First-principles data

Task: estimate the HISS result for near-interface O vacancy in SiO2/Si(111) (at a depth of 1.0 Å in amorphous SiO2 from interface 2, 2-fold coordinated by Si) (remark: one site in one model; one charge is only metastable; the same calculation in HSE06 missed its lab check).
Answer: (+1/0) charge transition level above the Si VBM -1.94 eV